DFT results

1. unsupported (100) nanosheet comprising 5 cationic layers of orthorhombic Pbcn-Hf0.5Zr0.5O2, 4.9 x 5.7 x 5.2 Å reference cell for hkl, interleaved Hf and Zr planes, uncovered surfaces: HSE06 on r2SCAN+rVV10 geometries (remark: not checked against measurements; it may have no barrier to the lower form; only metastable) surface energy (mean of both faces) 1.88 J m⁻², relative energy with the bulk monoclinic (P21/c) phase set to zero 780.4 meV per cation, absolute vacuum-level difference between the two surfaces 0.00 eV
2. freestanding (010)-oriented HfO2 thin film 6 cation layers thick, cut from the ferroelectric orthorhombic Pca2_1 phase, polar c direction, ε∥ = -1.5% (biaxial), both faces bare: one-shot HSE06 on r2SCAN+rVV10 orbitals and geometries (remark: not checked against measurements; it may have no barrier to the lower form; only metastable) surface energy (mean of both faces, relative to the equally strained crystal) 1.97 J m⁻², ΔE vs. unstrained bulk m-phase (P21/c) 619.2 meV per cation